Simulation summary

Crystal	System	Functional	Remark	log10 of the W(110)/SiO2 uptake rate ratio at 250 °C
clean W(110) compared with amorphous SiO2 with an OH density of 4.1 nm⁻²	initial uptake of WCl5 after the inhibitor (dimethylamino)trimethylsilane (100 Pa; a full layer wherever it stays), precursor pressure of 10 Pa	transition-state theory on r2SCAN+rVV10 (no better than guessing on published processes)	this method missed its lab check on sticking probabilities; first steps on ideal surfaces, not a film's selectivity; one patch of a glass that a learned potential made; the slab has a lower form; this approach missed its lab check on selectivity; uptake on W(110) may be too high	18.3